First-principles data

Within HSE12s, a neutral Pt vacancy in PtAg₇ [No. 225] (supercell of 32 atoms) is found to have a density of states within about 0.4 eV of the Fermi energy of 0.229 states/eV per atom. Y2ScIrGa3Sn2 [Amm2] was studied in HSE06, where its density of states within about 0.4 eV of the Fermi energy equals 0.255 states/eV per atom. Co substituting for In in indium monobismuthide [No. 129] (on 1 of 16 sublattice sites) was studied in HSE06, where its density of states within about 0.4 eV of the Fermi energy equals 0.373 states/eV per atom. Within r2SCAN+D3(BJ)-ATM, Sb substituting for Si (site 4 of 7) in Si₇C₃ [No. 8] (on 1 of 21 sublattice sites) is found to have a density of states within about 0.4 eV of the Fermi energy of 0.115 states/eV per atom. Pd substituting for Au in Au₂Cu [No. 139] (on 1 of 18 sublattice sites) was studied in HSE06 (remark: doubtful: the cells may differ in a second way, such as a distortion that only some of them made, so their differences needn't come from the stated change), where its density of states within about 0.4 eV of the Fermi energy equals 0.206 states/eV per atom. Within LDA, Ni substituting for Ti in C54-titanium disilicide (on 1 of 12 sublattice sites) is found to have a density of states within about 0.4 eV of the Fermi energy of 0.383 states/eV per atom. Within r2SCAN, Zn substituting for Pt in La₂ScPt₂ [No. 127] (on 1 of 12 sublattice sites) is found to have a density of states within about 0.4 eV of the Fermi energy of 1.002 states/eV per atom. Within HISS, Cu substituting for Al in WAl12 [Im-3] (1 in 48) is found to have a density of states within about 0.4 eV of the Fermi energy of 0.288 states/eV per atom. Ga substituting for Zn in Li₂ZnSi [No. 164] (on 1 of 18 sublattice sites) was studied in r2SCAN, where its density of states within about 0.4 eV of the Fermi energy equals 0.075 states/eV per atom. rutile-type ruthenium oxide was studied in BEEF-vdW, where its density of states within about 0.4 eV of the Fermi energy equals 0.705 states/eV per atom. Within r2SCAN, a neutral La vacancy in LaHfGe₃ [No. 194] (supercell of 30 atoms) is found to have a density of states within about 0.4 eV of the Fermi energy of 0.350 states/eV per atom. Within r2SCAN, the neutral Sr self-interstitial in Sr₄Zn₂AlSi₅ [No. 187] (supercell of 36 atoms) is found to have a density of states within about 0.4 eV of the Fermi energy of 0.341 states/eV per atom.